DFT results

With HSE, we obtain for VPt4Si5 in P3m1 a formation energy per atom of -0.6 eV/atom.
Calculations on Ta6V2Au in Immm with PET-OMAD-S (machine-learned potential) yield a formation energy per atom of 0.0 eV/atom.
Calculations on Ba2NbIrO6 in Fm-3m with r²SCAN yield a formation energy per atom of -2.7 eV/atom.
With DFT-LDA, we obtain for Cs2NaAlI6 in P-3m1 (remark: doubtful: it includes the strain energy of another functional's geometry) a formation energy per atom of -1.5 eV/atom.
With HSE, we obtain for NbPtCu4 in F-43m (remark: doubtful: it includes the strain energy of another functional's geometry) a formation energy per atom of -0.2 eV/atom.
Calculations on Ag2F3 in R-3c (initial space group R-3) with SCAN (remark: doubtful: it includes the strain energy of another functional's geometry) yield a formation energy per atom of -1.2 eV/atom.
Calculations on ordered HgSe0.5Te0.5 in I-42m with GGA-PBEsol yield a formation energy per atom of -0.2 eV/atom.
Calculations on V3GaC in Pm-3m with r²SCAN yield a formation energy per atom of -0.4 eV/atom.
With optB88-vdW, we obtain for Fe6In2SnSb in P-6m2 (spins ferromagnetic) (remark: doubtful: it includes the strain energy of another functional's geometry) a formation energy per atom of 0.3 eV/atom.
Calculations on CaTiBr6 in R-3 with GGA-PBEsol yield a formation energy per atom of -1.6 eV/atom.
Calculations on kesterite copper cadmium germanium selenide with DFT-LDA (remark: doubtful: it includes the strain energy of another functional's geometry) yield a formation energy per atom of -0.3 eV/atom.
With r²SCAN+rVV10, we obtain for In3NbP2Cl2 in Fmm2 a formation energy per atom of -0.5 eV/atom.
Calculations on Ta2Pd4Au3 in C2/m with PET-OMat-S (machine-learned potential) yield a formation energy per atom of -0.3 eV/atom.
Calculations on ZrAuAg in I4mm with RPA@r²SCAN yield a formation energy per atom of -0.3 eV/atom.
With GGA-PBEsol, we obtain for PtNi2Sn4 in R-3m a formation energy per atom of -0.4 eV/atom.
With r²SCAN, we obtain for Zn2B2SiO7 in P-42_1m a formation energy per atom of -2.3 eV/atom.
Calculations on CaCu2Al in P6_3/mmc with PBEsol+D3(BJ) (remark: doubtful: it includes the strain energy of another functional's geometry) yield a formation energy per atom of -0.2 eV/atom.
Calculations on Ba4CdO5 in I4/m with rSCAN yield a formation energy per atom of -2.4 eV/atom.
With r²SCAN, we obtain for ZrTiSi3 in Cmmm a formation energy per atom of -0.4 eV/atom.
With PET-MAD-S 1.6 (machine-learned potential), we obtain for Chevrel-phase Mo3S4 a formation energy per atom of -0.8 eV/atom.
With GGA-PBEsol, we obtain for CrV2WN4 in P3m1 (ordered, space group P3m1, 14% unlike pairs) a formation energy per atom of -1.0 eV/atom.
With HSE, we obtain for ordered TiS0.5Te1.5 in Pm (remark: doubtful: it includes the strain energy of another functional's geometry) a formation energy per atom of -1.0 eV/atom.
Calculations on MoAg4 in I4/mmm with TM (remark: doubtful: it includes the strain energy of another functional's geometry) yield a formation energy per atom of 0.2 eV/atom.
With rev-vdW-DF2, we obtain for TiMo3SSe7 in Pm a formation energy per atom of -0.8 eV/atom.